Calculated properties

Q: What does DFT (r2SCAN) give for Sr2MgWO6 (I4/m, No. 87)?
A: The r2SCAN-calculated ε_inf is 4.03.